DFT results

When the neutral V_Cs defect in CsKCd₂P₂ (space group P3̄m1, No. 164) (24-atom supercell, referenced to the pure elements) is calculated with vdW-DF-cx (remark: doubtful: it includes the strain energy of another functional's geometry), the formation energy is 2.63 eV.